Q: What does r2SCAN + SOC give for MgAl2GeO6 (C2/c)?
A: The magnitude of the valence-band spin splitting is 0.00 meV, the valence-band spin-splitting coefficient α is 0.00 eV Å, the conduction-band spin splitting Δc is 0.00 meV and the spin-splitting strength α in the conduction band is 0.00 eV Å.

Q: What does r2SCAN+U give for α-BaV2(P2O7)2?
A: The saturation magnetization is 0.088 T.